L21 GaMnNi₂ by B3LYP -> lattice constant a 5.908 angstrom [measured: a = 5.82 Å (L2_1 Heusler, austenite, above martensitic transformation, approximate, neutron diffraction)]
MgCu2-type Al₂Sc by vdW-DF2 -> formation energy -0.48 eV per atom [measured: formation enthalpy = -141.6 kJ/mol, or -0.4892 eV/atom (reaction calorimetry)]
CHf₂Sn MAX phase by HSE06+D3 -> formation energy -0.95 eV per atom
infinite-layer LaNiO₂ by optB88-vdW (remark: in its own antiferromagnetic order) -> total magnetic moment per atom 0.00 μB per atom